DFT results

With r2SCAN+rVV10, we obtain for PtSBr2 (P21/m) (+2% biaxial strain in the (100) plane) a V/N of 25.1 Å3/atom. With rVV10, we obtain for Ge1 S4 Si3 Ta4 (I4̄2m) an average DOS within approximately ±0.4 eV of the Fermi level of 0.425 states/eV per atom, an arithmetic mean of the Voigt and Reuss shear moduli of 62.33 GPa, an E_VRH of 159.7 GPa, a C11 of 272.3 GPa, a C12 of 69.96 GPa and a C13 of 98.33 GPa. Calculations on Hf1 Sn2 (Cmcm) with r2SCAN meta-GGA yield an average DOS within approximately ±0.2 eV of the Fermi level of 0.324 states/eV per atom. Calculations on Pd1 Si2 (I4/mcm) with DFT-LDA yield a min. optical phonon freq. at Γ (imag. as negative) of 80.18 cm-1. With HSE06 hybrid DFT, we obtain for Cu1 La2 Li1 O2 S2 (P4̄m2) (+1.6% equibiaxial strain in (100)) a theoretical smallest valence-to-conduction band gap at the same k-point of 3.240 eV. Calculations on Hf1 Sc1 Sn1 Zn1 (P4mm) with r2SCAN meta-GGA yield a V/N of 20.0 Å3/atom. Calculations on Ca4 Ga2 Ni1 Pt3 (Cm) with DFT (PBEsol) yield an average DOS within approximately ±0.4 eV of the Fermi level of 0.474 states/eV per atom, an arithmetic mean of the Voigt and Reuss shear moduli of 36.34 GPa, an E_VRH of 95.21 GPa, a maximum zone-centre phonon frequency ω_max of the modelled cell of 242.5 cm-1, a ΔH_mix relative to Ca₂Ni₂Ga (Immm) and Ca₂Pt₂Ga (Immm) of -5.678 meV per atom and a Voigt-Reuss-Hill Poisson ratio ν_VRH of 0.310. With DFT-LDA, we obtain for Ga1 In5 S3 Se3 (P3m1) (+1.5% equibiaxial strain in (0001)) an E_strain of 3.392 meV per atom and an average in-plane stress (tensile positive) of 1.355 GPa. Calculations on As1 Ga4 N3 (P3m1) with HSE06 hybrid DFT yield an average DOS within approximately ±0.2 eV of the Fermi level of 0.041 states/eV per atom. With r2SCAN meta-GGA, we obtain for Mn1 Ru1 (R3̄m) (remark: not the ground state; doubtful) a V/N of 12.2 Å3/atom. With DFT (PBEsol), we obtain for Cu2CdGeS2Se2 (Fmm2) a formation energy per atom of -0.38 eV atom⁻¹. Calculations on As1 B2 Ga2 N3 (Cm) with r2SCAN meta-GGA yield a me* of 0.27 m₀. Calculations on t-ZrO₂ (ε_[001] = +1%, uniaxial) with DFT-LDA yield an E_strain of 0.894 meV per atom and a uniaxial tensile stress (negative in compression) of 3.279 GPa. With r2SCAN+D3(BJ)-ATM, we obtain for Ag1 Ba1 Cu1 (P6̄m2) a theoretical band gap of 0.00 eV. Calculations on Ge1 Mg2 Se6 Ti1 (R3) with PET-OMAD-S (machine-learned potential) (remark: without LO-TO splitting) yield an ω_max(Γ) of 266 cm-1. With r2SCAN meta-GGA, we obtain for TaB4 (P63/mmc) an average DOS within approximately ±0.2 eV of the Fermi level of 0.237 states/eV per atom. Calculations on Rb2PdCuCl6 (Fm-3m) with r2SCAN meta-GGA yield a formation energy per atom of -1.36 eV atom⁻¹. Calculations on Se1 Te2 Ti3 (R32) with r2SCAN meta-GGA yield a min. optical phonon freq. at Γ (imag. as negative) of 126.5 cm-1. With optB86b-vdW, we obtain for B2 C8 Hg1 N8 (P3̄m1) a V/N of 16.4 Å3/atom. With DFT (PBEsol), we obtain for Cu1 Mg1 (P4/mmm) a ρ × λ parallel to the c axis of 8.254 10⁻¹⁶ Ω m². With DFT-LDA, we obtain for Mg1 Se1 (R3m) a theoretical smallest valence-to-conduction band gap at the same k-point of 2.414 eV. Experimentally, Mg1 Se1 (zincblende, F-43m) has a band gap of 4.0 eV. Calculations on Hg1 Mg4 Se4 Te1 (Imm2) with PET-OMAD-S (machine-learned potential) yield a min. optical phonon freq. at Γ (imag. as negative) of 23.01 cm-1. Calculations on La1 Si2 Sr1 (Pmc2₁) with r2SCAN meta-GGA yield an average DOS within approximately ±0.2 eV of the Fermi level of 0.772 states/eV per atom. With HISS+SOC, we obtain for As1 Ba4 Bi1 O8 (Cmmm) a V/N of 16.4 Å3/atom.